DFT results

Calculations on hafnium tungstate (HfW2O8) (space group C2/m) with DFT (LDA) (remark: doubtful: it includes the strain energy of another functional's geometry) yield a formation enthalpy of -2.74 eV atom⁻¹.
With RPA@r2SCAN, we obtain for the lead nickel fluoride Pb2NiF6 (space group P-3) (remark: doubtful: it includes the strain energy of another functional's geometry) a formation enthalpy of -2.32 eV atom⁻¹.
With DFT (r2SCAN), we obtain for Ta2Nb2CN3 (space group P3m1) a formation enthalpy of -0.98 eV atom⁻¹.
Calculations on Au2RbKCs2P2 (space group Pm) with DFT (LDA) yield a formation enthalpy of -0.50 eV atom⁻¹.
With hybrid DFT (HSE06), we obtain for the Mg-Hf-Ir compound MgHf2Ir3 (space group P4/mmm) a formation enthalpy of -0.94 eV atom⁻¹.
Calculations on TaBrCl (space group P3m1) with RPA@r2SCAN (remark: doubtful: the cells may be in different spin or electronic states, so their differences needn't come from the stated change) yield a formation enthalpy of -0.79 eV atom⁻¹.
Calculations on the La-Au-Cu compound La2AuCu (space group P4/mmm) with PET-OMat-S (machine-learned potential) yield a formation enthalpy of -0.46 eV atom⁻¹.
With RPA@r2SCAN, we obtain for the Ta-Au compound TaAu2 (space group I4/mmm) a formation enthalpy of 0.03 eV atom⁻¹.
With BEEF-vdW, we obtain for the Ti-Mo-W-Al compound Ti6Mo3WAl2 (space group I4mm) a formation enthalpy of -0.21 eV atom⁻¹.
With r2SCAN+SOC, we obtain for Ga3AlNSb3 (space group Pmm2) a formation enthalpy of 0.03 eV atom⁻¹.
Calculations on the potassium rubidium fluoride K3RbF4 (space group Cmmm) with r2SCAN+D4 yield a formation enthalpy of -2.92 eV atom⁻¹.
Calculations on AgGeP (space group R3m) with RPA@r2SCAN yield a formation enthalpy of 0.23 eV atom⁻¹.